## lanthanum yttrium oxide (No. 12)
DFT (r2SCAN) results
hole mass (harmonic mean over directions): 1.993 m_e
shear modulus (Hill average): 46.43 GPa
Young's modulus (Hill average): 124.5 GPa
energy of mixing from La2O3 and Y2O3 in the P-3m1 structure: 28.33 meV/atom
Poisson's ratio (Hill average): 0.341
longitudinal speed of sound in a polycrystal: 5.629 km/s

## rhombohedral potassium niobate (No. 160)
MVS results
remark: doubtful
hole mass (harmonic mean over directions): 1.667 m_e

## Mg4Zn4SeTe7 (No. 25)
r2SCAN+D3(BJ)-ATM results
hole mass (harmonic mean over directions): 0.367 m_e
energy of mixing from Mg8SeTe7 and Zn8SeTe7 in the Pmm2 structure: 19.39 meV/atom

## MnC2O6 (No. 148), 2D slab, thickness of 4 layers
r2SCAN+rVV10 results
remark: doubtful: the result may have an error that comes from the set-up or the analysis
hole mass (harmonic mean over directions): 1.461 m_e